DFT results

Calculations on RbInO2 (Pbca) with DFT (r2SCAN) yield a modulus of elasticity in shear of 18 GPa and a Young's modulus E of 48 GPa.

Calculations on NaBiS2 (Fdd2) with HSE06 with spin-orbit coupling yield a minimum direct gap minus fundamental gap from HSE06 with spin-orbit coupling of 0.07 eV and a HSE06 band gap reduction due to spin-orbit coupling of 0.79 eV.

Calculations on B-niobium pentoxide with the study of doping limits (r2SCAN, against HSE06's band edges) yield a p-type dopability limit above the valence band edge of 1.82 eV and an n-type dopability limit below the conduction-band minimum (CBM) of -0.35 eV.

Calculations on Co_Ni in monoclinic Zn2Ni3O8 (C2/m) with the study of a defect (r2SCAN, against HSE06's band edges) yield a defect formation energy for a midgap Fermi level, minimized over the allowed atomic chemical potentials of 0.23 eV.

Calculations on orthorhombic lithium dichromate (Li2Cr2O7) (Pnma) with hybrid DFT (HSE06) yield a calculated minimum direct energy gap of 4.16 eV.

Calculations on Cl_S in orthorhombic tin monosulfide (Pnma) with a hydrogen-like model (on r2SCAN+rVV10's band mass) (remark: a hydrogen-like estimate) yield an ionisation energy of the defect's deepest level with respect to the nearer band edge (HSE06) of 0.00 eV and a Cl donor level below the conduction band minimum (HSE06) of 0.00 eV.

Calculations on TaNiGa (Cmcm) with DFT (r2SCAN) yield a bulk modulus of 206 GPa.

Calculations on monoclinic Pb12O17 (P2/m) with DFT-PBEsol yield a total magnetic moment per atom of 0.00 Bohr magnetons per atom.